First-principles data

fluorine as an impurity at the Σ = 11 (113) symmetrical tilt boundary about [1-10] in b.c.c. molybdenum, interstitial, 3.04 solute atoms per nm² by LAK + Landauer transport (remark: the same calculation in r2SCAN missed its lab check on pure metals' clean boundaries; the solute changed the boundary's structure; may not be converged) => specific resistance added to the clean boundary's 0.205 fΩ m², specific resistance 1.12 fΩ m², mean electron reflection probability 56.7 %, Landauer conductance per area 0.5087 ×10¹⁵ S/m²